Within rev-vdW-DF2//r2SCAN+rVV10, the reaction Hf(NMe2)4 → C8H23HfN4* + H* (by C-H scission, on the surface's metal atoms; Hf(NMe2)4 = tetrakis(dimethylamido)hafnium) at a full inhibitor layer of (dimethylamino)trimethylsilane (bound by SiMe3(NMe2) → SiC3H9* + C2H6N*; 1.1 per nm²), less one molecule per cell, on ruthenium (0001) surface with an ordered (2×2) oxygen adlayer in hcp hollows at 1/4 monolayer coverage (1.76 nm² cell) (remark: not checked against measurements) is found to have a ΔETS (vs. separated reactants) of -1.66 eV, a reaction barrier from the adsorbed state of 0.71 eV, a ΔETS = ETS(with inhibitor) − ETS(without inhibitor), best site on each surface of 0.26 eV and an E(adsorbed products) − E(separated reactants) of -2.47 eV.

Within ωB97M-V//r2SCAN+rVV10, the reaction O-H* + HfCl4 → O-HfCl3* + HCl at a full inhibitor layer of butyl(dimethylamino)dimethylsilane (bound by SiMe2(nBu)(NMe2) + H* → SiC6H15* + C2H7N; 2.5 per nm²), less one molecule per cell, on amorphous HfO2 with 6.7×10¹⁴ OH/cm² (1.19 nm² cell) (remark: not checked against measurements; one patch of a glass that a learned potential made) is found to have a ΔETS (vs. separated reactants) of -0.61 eV, a reaction barrier from the adsorbed state of 1.18 eV, a ΔETS = ETS(with inhibitor) − ETS(without inhibitor), best site on each surface of 0.99 eV, an E(adsorbed products) − E(separated reactants) of -0.78 eV and a ΔE_rxn (separated reactants → separated products) of -0.57 eV.

Within rev-vdW-DF2//r2SCAN+rVV10, the reaction [C4H9S]* + Al(iBu)3 → iBu* + [C4H9S]Al(iBu)2 (Al(iBu)3 = triisobutylaluminium) at a full inhibitor layer of butanethiol (bound by BuSH → C4H9S* + ½ H2; 6.1 per nm²) on bare W(110) slab (1.48 nm² cell) (remark: not checked against measurements; an inhibitor lifts off the surface, over an unknown barrier; from a constrained structure, not a true saddle) is found to have a ΔETS (vs. separated reactants) of 5.52 eV and a reaction barrier from the adsorbed state of 6.01 eV.